{"compound": "Ti2RuSi2", "space_group": "P4/mbm", "system": "(100) surface, 9.2 Å film", "method": "PET-MAD-S 1.6 (machine-learned potential)", "surface energy [J/m2]": 2.51}